At the r2SCAN+U+rVV10 level, Fe3(PO4)(OH)6·3H2O (C2/m, #12) (remark: the magnetic order is undecided) shows a net moment of 0.0 μB per atom.